QSGW with the vertex predicts that silicon(IV) sulfide [Ibam, orthorhombic] has a vertex-corrected QSGW band gap of 5.80 eV and a smallest direct gap in vertex-corrected quasiparticle self-consistent GW of 6.28 eV.

QSGW with the vertex predicts that ordered CdSe$_{0.25}$S$_{0.75}$ [I-42m, tetragonal] has a vertex-corrected QSGW band gap of 2.36 eV and a smallest direct gap in vertex-corrected quasiparticle self-consistent GW of 2.36 eV.